atomic Al adsorbed on Cu(111) | rev-vdW-DF2 | closest Al(ads)–Cu(surf) contact: 2.42 Å